{"formula": "Li3Ti3Nb5Co8Si8", "sg": "Amm2", "xc": "DFT (r2SCAN)", "formation energy per atom [eV atom⁻¹]": -0.60}
{"formula": "Mg8InTe6Se3", "sg": "P1", "xc": "HSEsol", "formation energy per atom [eV atom⁻¹]": -1.01}